Calculated properties

Compound & Space group & Functional & Hyperbolic bandwidth [eV] & avg. Im ε$_{inter}$ for λ from 800 to 2500 nm \\
\hline
MgZr$_{3}$N & Pmmm & r²SCAN & 0.00 & 29 \\
Ba$_{2}$YPd$_{4}$Sn$_{3}$ & P-4m2 & r²SCAN & 0.00 & 30 \\